Task: estimate the r2SCAN+rVV10 result for TaWS2Se2 [P3m1] (remark: doubtful: the average over energy may be far from the value at the Fermi level itself, and can even change the other way).
Answer: density of states within about 0.2 eV of the Fermi level 0.417 states/eV per atom

Task: estimate the GFN1-xTB (tight binding) result for Pb7SeTe6 [C2/m, #12] ((001)-plane biaxial strain: +0.8%).
Answer: volume 29.6 Å³/atom

Task: estimate the PBE+D3(BJ) result for InGa3Se4 [P3m1] (-2% biaxial strain in the (0001) plane).
Answer: electron effective mass 0.11 m_e

Q: What does DFT (PBEsol) give for ZrAl2PbO6 [R32, #155]?
A: The electron effective mass is 1.29 m_e.